compound; symmetry; theory; result
tetragonal CaAlSi; I4₁md, #109; r²SCAN+rVV10; "density 2.41 g/cm³; energy above competing phases 11 meV/atom; cohesive energy 4.03 eV/atom; states at Fermi level 0.34 per eV per atom"
V3SbS6; Cm; r²SCAN; energy of formation -0.89 eV per atom